Computed values

MnRu2Ta [P4/mmm, tetragonal] by r²SCAN => states at the Fermi level per eV per atom of its element (Ta 5d) 0.31, states at the Fermi level per eV per atom of its element (Mn 3d) 0.24, states at the Fermi level per eV per atom of its element (Ru 4d) 0.41
La2O4Pd [P4/ncc, tetragonal] by HSE06 => calculated least direct gap 3.26 eV, calculated band gap with spin-orbit coupling 3.23 eV
BeMgS2 [I-42d, tetragonal] by r2SCAN+SOC => r2SCAN gap with the coupling 3.64 eV
TiW4Zr [F-43m, cubic] by r²SCAN => volume 18 Å³/atom
C5H11CuNO7S [P21, monoclinic] by r2SCAN+rVV10 => nearest neighbours (H–O) 0.98 Å, nearest neighbours (N–H) 1.03 Å, nearest neighbours (H–C) 1.09 Å, nearest neighbours (C–O) 1.24 Å, nearest neighbours (C–S) 1.81 Å, nearest neighbours (Cu–O) 1.95 Å
Au4Ba2Ge3Mg [P-4m2, tetragonal] by r²SCAN => bulk modulus 68 GPa
Co2NbSn2V [Pm, monoclinic] by HSE06 => calculated least direct gap 1.41 eV, calculated band gap with spin-orbit coupling 1.28 eV, calculated least direct gap with spin-orbit coupling 1.38 eV
Cu4MgY5 [P4/mmm, tetragonal] by r²SCAN => mean Bader basin volume (Y) 18.1 Å³, mean Bader basin volume (Mg) 29.1 Å³, mean Bader basin volume (Cu) 25.7 Å³
NiTaTe2 [P3m1, trigonal] by r2SCAN+rVV10 => nearest neighbours (Ni–Ta) 2.49 Å, nearest neighbours (Ni–Te) 2.54 Å
MgAgAs-type ErPtSb by r²SCAN => distance to the next valence band 0.00 eV
CsMgAsO4·6H2O [F-43m, cubic] by r²SCAN => mean Bader basin volume (Cs) 41.9 Å³, mean Bader basin volume (Mg) 4.6 Å³, mean Bader basin volume (H) 1.6 Å³, mean Bader basin volume (As) 7.9 Å³, mean Bader basin volume (O) 18.1 Å³
Ag3Se2Te [C2/m, monoclinic] by r2SCAN+rVV10 => mean Bader charge (Ag) 0.26 e, mean Bader charge (Te) 0.06 e, mean Bader charge (Se) -0.43 e